Calculations on the (110) surface of Sc2NiIn [P4/mmm] (9.0 Å film) with DFT-PBEsol yield a work function φ of 3.78 eV.

Calculations on La<sub>4</sub>Ag<sub>2</sub>O(001) [I4/mmm, No. 139] (t<sub>film</sub> = 15.1 Å) with DFT-PBEsol yield a work function φ of 2.47 eV.

Calculations on Mg<sub>2</sub>LaPd<sub>2</sub>(100) [I4/mmm, No. 139] (t<sub>film</sub> = 8.2 Å) with DFT-r2SCAN yield a work function φ of 3.52 eV.

Calculations on an isolated sheet of TiTe [P4/nmm, No. 129] (4-layer-thick film) with rVV10 yield a work function φ of 3.91 eV.

Calculations on a (001) film of PtCu2 (about 11 Å thick) with DFT-r2SCAN yield a work function φ of 5.27 eV.

Calculations on TaW<sub>2</sub>Mo<sub>2</sub>(0001) [R-3m, No. 166] (t<sub>film</sub> = 9.1 Å) with vdW-DF-cx yield a work function φ of 3.77 eV.

With DFT-PBEsol, we obtain for the (110) surface of SrPt2In3 [Cmcm] (13.5 Å film) a work function φ of 2.67 eV.

With DFT-r2SCAN, we obtain for YScSb<sub>2</sub>(001) [Pmmn, No. 59] (t<sub>film</sub> = 8.4 Å) a work function φ of 3.94 eV.

With DFT-PBEsol, we obtain for Mg<sub>3</sub>Sc<sub>4</sub>Rh(110) [P4/mmm, No. 123] (t<sub>film</sub> = 4.6 Å) a work function φ of 3.35 eV.

With DFT-HSE06, we obtain for the (101) surface of YCu4Al2 [I4/mmm] (7.9 Å film) a work function φ of 4.77 eV.

With DFT-PBEsol, we obtain for MnCoGa(110) [I4mm, No. 107] (t<sub>film</sub> = 10.4 Å) a work function φ of 4.89 eV.

Calculations on fcc Ag(311) (t<sub>film</sub> = 7.3 Å) with DFT-HSE06 yield a work function φ of 4.05 eV. When Ag (Fm-3m) is measured, the work function is 4.7 eV (photoelectric).